Calculated properties

compound; space group; system; theory; result
double perovskite Cs2AgInF6; Fm-3m; -1.5% uniaxial strain along [001]; PBEsol; volume per atom 18 Å³ per atom
Al2Ga2P3As; Pm; +1.6% uniaxial strain along [100], other dimensions held; HSE06@PBE; calculated minimum direct band gap 2.142 eV